Computed values

tetragonal Pd₉AuTe₂ in P4/mmm by DFT-r2SCAN => interband imaginary permittivity ε″ at 3 eV 11, interband imaginary permittivity ε″ at 5 eV 5.2
Sc3Ir2Au in P4/mmm by DFT-r2SCAN => interband imaginary permittivity ε″ at 0.5 eV 47, interband imaginary permittivity ε″ at 0.75 eV 43, interband imaginary permittivity ε″ at 1 eV 47, interband imaginary permittivity ε″ at 1.25 eV 32, interband imaginary permittivity ε″ at 1.5 eV 20, interband imaginary permittivity ε″ at 2 eV 10
Sr2Ir3CuAs4 in P-4m2 by DFT-r2SCAN => interband imaginary permittivity ε″ at 3 eV 7.6, interband imaginary permittivity ε″ at 5 eV 7.8
Pt$_8$GaSi$_2$ in C2/m by DFT-r2SCAN => interband imaginary permittivity ε″ at 0.5 eV 91, interband imaginary permittivity ε″ at 0.75 eV 36, interband imaginary permittivity ε″ at 1 eV 22, interband imaginary permittivity ε″ at 1.25 eV 17, interband imaginary permittivity ε″ at 1.5 eV 19, interband imaginary permittivity ε″ at 2 eV 21
FeP$_3$ in Im$\bar{3}$ by DFT-r2SCAN => interband imaginary permittivity ε″ at 3 eV 15, interband imaginary permittivity ε″ at 5 eV 16
LaNi$_4$Si$_4$ in I4/m by DFT-r2SCAN => interband imaginary permittivity ε″ at 3 eV 15, interband imaginary permittivity ε″ at 5 eV 11
NiPd$_2$Sb$_2$ in Ibam by DFT-r2SCAN => interband imaginary permittivity ε″ at 3 eV 13, interband imaginary permittivity ε″ at 5 eV 7.2
NbV$_2$Ir$_3$ in P4/mmm by DFT-r2SCAN => interband imaginary permittivity ε″ at 0.5 eV 47, interband imaginary permittivity ε″ at 0.75 eV 36, interband imaginary permittivity ε″ at 1 eV 27, interband imaginary permittivity ε″ at 1.25 eV 26, interband imaginary permittivity ε″ at 1.5 eV 26, interband imaginary permittivity ε″ at 2 eV 35
Ca3ZrPd4 in P4/mmm by DFT-r2SCAN => interband imaginary permittivity ε″ at 0.5 eV 39, interband imaginary permittivity ε″ at 0.75 eV 66, interband imaginary permittivity ε″ at 1 eV 55, interband imaginary permittivity ε″ at 1.25 eV 32, interband imaginary permittivity ε″ at 1.5 eV 17, interband imaginary permittivity ε″ at 2 eV 9.5
La$_2$Rh$_4$Sn$_3$ in Cmce by DFT-r2SCAN => interband imaginary permittivity ε″ at 3 eV 12, interband imaginary permittivity ε″ at 5 eV 8.9
SnBi$_3$Sb$_4$ in Amm2 by r²SCAN+rVV10 => interband imaginary permittivity ε″ at 0.5 eV 83, interband imaginary permittivity ε″ at 0.75 eV 33, interband imaginary permittivity ε″ at 1 eV 49, interband imaginary permittivity ε″ at 1.25 eV 56, interband imaginary permittivity ε″ at 1.5 eV 54, interband imaginary permittivity ε″ at 2 eV 40
antiperovskite Er$_3$AlC by DFT-r2SCAN => interband imaginary permittivity ε″ at 0.5 eV 28, interband imaginary permittivity ε″ at 0.75 eV 21, interband imaginary permittivity ε″ at 1 eV 17, interband imaginary permittivity ε″ at 1.25 eV 15, interband imaginary permittivity ε″ at 1.5 eV 13, interband imaginary permittivity ε″ at 2 eV 14
Y$_4$Ni$_2$Zn$_3$ in P2/m by DFT-r2SCAN => interband imaginary permittivity ε″ at 3 eV 9.8, interband imaginary permittivity ε″ at 5 eV 6.3
CuZnP in P3m1 by DFT-r2SCAN => interband imaginary permittivity ε″ at 3 eV 14, interband imaginary permittivity ε″ at 5 eV 11
NiPt in P$\bar{6}$m2 by DFT-r2SCAN => interband imaginary permittivity ε″ at 0.5 eV 76, interband imaginary permittivity ε″ at 0.75 eV 57, interband imaginary permittivity ε″ at 1 eV 40, interband imaginary permittivity ε″ at 1.25 eV 40, interband imaginary permittivity ε″ at 1.5 eV 40, interband imaginary permittivity ε″ at 2 eV 23
tetragonal TbAu₂Al₂ in P4/nmm by DFT-r2SCAN => interband imaginary permittivity ε″ at 3 eV 9.0, interband imaginary permittivity ε″ at 5 eV 7.7
Ca$_2$MgPd$_3$As$_4$ in P$\bar{4}$m2 by DFT-r2SCAN => interband imaginary permittivity ε″ at 0.5 eV 53, interband imaginary permittivity ε″ at 0.75 eV 33, interband imaginary permittivity ε″ at 1 eV 24, interband imaginary permittivity ε″ at 1.25 eV 18, interband imaginary permittivity ε″ at 1.5 eV 14, interband imaginary permittivity ε″ at 2 eV 5.8
Y$_2$Pd$_5$Zn$_5$ in Pmmm by DFT-r2SCAN => interband imaginary permittivity ε″ at 3 eV 8.8, interband imaginary permittivity ε″ at 5 eV 5.9
LiSnN in C2/m by r²SCAN+rVV10 => interband imaginary permittivity ε″ at 3 eV 8.3, interband imaginary permittivity ε″ at 5 eV 9.0
IrPt$_2$Zn$_4$ in Cmmm by DFT-r2SCAN => interband imaginary permittivity ε″ at 0.5 eV 67, interband imaginary permittivity ε″ at 0.75 eV 42, interband imaginary permittivity ε″ at 1 eV 41, interband imaginary permittivity ε″ at 1.25 eV 37, interband imaginary permittivity ε″ at 1.5 eV 26, interband imaginary permittivity ε″ at 2 eV 20
Ag$_2$Au$_3$Ga$_2$ in C2/m by DFT-r2SCAN => interband imaginary permittivity ε″ at 3 eV 7.9, interband imaginary permittivity ε″ at 5 eV 4.3
Cr$_2$RhIr in Cmmm by DFT-r2SCAN => interband imaginary permittivity ε″ at 0.5 eV 59, interband imaginary permittivity ε″ at 0.75 eV 70, interband imaginary permittivity ε″ at 1 eV 61, interband imaginary permittivity ε″ at 1.25 eV 46, interband imaginary permittivity ε″ at 1.5 eV 40, interband imaginary permittivity ε″ at 2 eV 24
Sc$_4$Bi$_2$SbTe in P2/m by r²SCAN+rVV10 => interband imaginary permittivity ε″ at 0.5 eV 6.6, interband imaginary permittivity ε″ at 0.75 eV 8.9, interband imaginary permittivity ε″ at 1 eV 10, interband imaginary permittivity ε″ at 1.25 eV 11, interband imaginary permittivity ε″ at 1.5 eV 11, interband imaginary permittivity ε″ at 2 eV 13
Ag$_5$Au$_6$Al in Cmmm by DFT-r2SCAN => interband imaginary permittivity ε″ at 3 eV 6.8, interband imaginary permittivity ε″ at 5 eV 4.4